First-principles data

- Pb2SnMgSe4 [Pm]: PBEsol shear sound speed (polycrystalline) 0.938 km s⁻¹, Θ_D (elastic) 101.4 K
- AgPt2Cu [Pmmm, orthorhombic]: PBEsol shear sound speed (polycrystalline) 1.699 km s⁻¹, Θ_D (elastic) 234.4 K
- CsRb2LiF4 [Imm2, orthorhombic]: HSE06 shear sound speed (polycrystalline) 1.475 km s⁻¹, Θ_D (elastic) 179.7 K
- Y2SSe2 [C2/m, monoclinic]: PBEsol shear sound speed (polycrystalline) 2.587 km s⁻¹, Θ_D (elastic) 285.5 K
- Cu10AgAu [C2/m, monoclinic]: MACE-MPA-0 (machine-learned potential) shear sound speed (polycrystalline) 2.097 km s⁻¹, Θ_D (elastic) 297.7 K
- LiAg2Ga3O6 [C2/m, monoclinic]: HSE06 shear sound speed (polycrystalline) 2.636 km s⁻¹, Θ_D (elastic) 389.7 K
- CoLi7 [I4/mmm]: PBEsol shear sound speed (polycrystalline) 2.444 km s⁻¹, Θ_D (elastic) 319.6 K
- MgCdSi2SbP3 [P1, triclinic]: PET-OMat-S (machine-learned potential) shear sound speed (polycrystalline) 2.938 km s⁻¹, Θ_D (elastic) 340.6 K
- Y2CoRh2Ge [C2/m, monoclinic]: PET-OMat-S (machine-learned potential) shear sound speed (polycrystalline) 2.363 km s⁻¹, Θ_D (elastic) 305.7 K
- Sr3LaO4 [C2/m, monoclinic]: PBEsol shear sound speed (polycrystalline) 3.220 km s⁻¹, Θ_D (elastic) 416.9 K
- VMn3Ga2C2 [P3m1, trigonal]: PBEsol shear sound speed (polycrystalline) 3.922 km s⁻¹, Θ_D (elastic) 585.2 K
- LiCu2VSe2S2 [P2, monoclinic]: PBEsol shear sound speed (polycrystalline) 1.801 km s⁻¹, Θ_D (elastic) 214.4 K
- CsGeSe3 [P-1, triclinic]: PBEsol shear sound speed (polycrystalline) 1.294 km s⁻¹, Θ_D (elastic) 134.3 K
- Ba2PSbO6 [Fm-3m, cubic]: r2SCAN shear sound speed (polycrystalline) 3.408 km s⁻¹, Θ_D (elastic) 479.6 K
- CeNiAs [P63/mmc]: PBEsol shear sound speed (polycrystalline) 2.565 km s⁻¹, Θ_D (elastic) 322.4 K
- LaBr2Cl [Cmcm, orthorhombic]: PBEsol shear sound speed (polycrystalline) 1.342 km s⁻¹, Θ_D (elastic) 142.2 K
- Ba3As2P4N8O6 [P-1, triclinic]: SevenNet-0 (machine-learned potential) shear sound speed (polycrystalline) 2.925 km s⁻¹, Θ_D (elastic) 399.4 K
- CaWO4 [I4_1/amd, tetragonal]: r2SCAN shear sound speed (polycrystalline) 2.372 km s⁻¹, Θ_D (elastic) 320.2 K; vs expt.: CaWO4 (tetragonal, I41/a): transverse speed of sound = 2.472 km/s (293 K, Hill average of measured adiabatic single-crystal elastic constants), Debye temperature = 349.5 K (293 K, from elastic constants, Hill average of measured adiabatic single-crystal elastic constants)
- Sr2CaSnSe4 [P2/m]: PBEsol shear sound speed (polycrystalline) 2.446 km s⁻¹, Θ_D (elastic) 266.3 K
- Ag2Au2SnPbO4 [C2, monoclinic]: PBEsol shear sound speed (polycrystalline) 1.264 km s⁻¹, Θ_D (elastic) 166.1 K
- MnNb2Rh3 [P4/mmm, tetragonal]: PBEsol (remark: not the ground state) shear sound speed (polycrystalline) 2.850 km s⁻¹, Θ_D (elastic) 388.8 K
- Cs2KRbAg2Sb2 [Pm]: PET-OMAD-S (machine-learned potential) shear sound speed (polycrystalline) 1.357 km s⁻¹, Θ_D (elastic) 134.0 K
- Nb2WMo [Pmmm, orthorhombic]: r2SCAN shear sound speed (polycrystalline) 2.538 km s⁻¹, Θ_D (elastic) 332.6 K
- Ba3Sr3As2PBr3 [Cm, monoclinic]: PBEsol shear sound speed (polycrystalline) 1.954 km s⁻¹, Θ_D (elastic) 199.5 K